diamond cubic silicon, nitrogen-platinum pair (NSi–PtSi), charge 0, spin 1/2, about C1 symmetry, nucleus: Si with 4 Si at 2.35 to 2.37 Å, 5.96 Å from the atom with the most spin; DD-PBE0 on HSE06 geometries (remark: this charge is never the stable one); Voronoi atomic spin population ρ 0.026 electrons